DFT results

crystal  space group  case  method  result
Ni1 Pt3 Si4  P21/m, monoclinic  (210) surface plane, treated as non-magnetic  r2SCAN  E_surf 1.42 J/m²
LuTa3O9  P21/m  -  HSE06  V/N 11.5 Å³/atom
Pd1 Sn2  I41/acd, tetragonal  -  LDA  ρ 9.14 g/cm3; decomposition energy ΔEd (compound minus competing phases) -16 meV/atom; electronic DOS g(EF) 0.36 per eV per atom
Ba2Ag5Sn3  P4mm  -  r²SCAN+rVV10  calculated band gap Eg 0.00 eV
Mg4Al3Ru(HPO4)4(PO4)4·8H2O  P1, triclinic  (010) surface plane  r2SCAN  E_surf 0.66 J/m²
CoTiO3  R-3  -  r²SCAN+U  magnetization M 0.00 Bohr magnetons per atom
BiMg7Ta16O48  Fmmm  -  HSE06  ρ 8.01 g/cm3; decomposition energy ΔEd (compound minus competing phases) 45 meV/atom
Ag1 Mg2 Sc1  Fm-3m, cubic  -  r2SCAN  bulk modulus 59 GPa
BaTa2O6 (barium metatantalate)  Pbam, orthorhombic  -  r2SCAN  modulus of rigidity 70 GPa; elastic modulus 180 GPa
Al1 Cu2 In1 Se4  I-4, tetragonal  -  HSEsol  ΔHf -0.70 eV/atom
murdochite-type Ni6MnO8  Fm-3m, cubic  -  PBEsol  modulus of rigidity 72 GPa; elastic modulus 191 GPa
CuPt-ordered GaAlAs2  R3m  -  r²SCAN, for one domain at 0 K  magnitude of d33 along [001] 1.3 pC/N
Cl2 F2 Pb1 Sr1  P4mm, tetragonal  (001) surface plane  r2SCAN  E_surf 0.19 J/m²
O16 Sn11 Sr4 W1  P1, triclinic  -  r2SCAN  ρ 5.87 g/cm3; decomposition energy ΔEd (compound minus competing phases) 222 meV/atom; cohesive energy 4.76 eV/atom
Hf2 Li1 Na3 S6  C2/m, monoclinic  -  HSE06  calculated band gap Eg 2.99 eV
Cs2ZnTe2  Ibam  -  r2SCAN  V/N 43.4 Å³/atom